Crystal, Space group, Method, Result
α-Zn2BaP2, -, r2SCAN, "strongest infrared line 237 cm⁻¹; strength of the strongest infrared line 741 km/mol per formula unit; strength per volume of all the infrared lines 23.36 km/mol per Å³; share of the strongest infrared line in the strength of all 30 %; highest vibration at Γ, without the longitudinal shift 324 cm⁻¹"
(N4H4)(Cl2)2, P-1, r²SCAN+rVV10, "strongest infrared line 891 cm⁻¹; strength of the strongest infrared line 389 km/mol per formula unit; strength per volume of all the infrared lines 41.23 km/mol per Å³; highest vibration at Γ, without the longitudinal shift 3479 cm⁻¹"
Be2MgN2, No. 164, r2SCAN, "strongest infrared line 670 cm⁻¹; strength of the strongest infrared line 2845 km/mol per formula unit; strength per volume of all the infrared lines 129.12 km/mol per Å³; share of the strongest infrared line in the strength of all 58 %; highest vibration at Γ, without the longitudinal shift 812 cm⁻¹"
CuLaSiS4, No. 40, r2SCAN, "strongest infrared line 537 cm⁻¹; strength of the strongest infrared line 556 km/mol per formula unit; strength per volume of all the infrared lines 18.77 km/mol per Å³; highest vibration at Γ, without the longitudinal shift 539 cm⁻¹"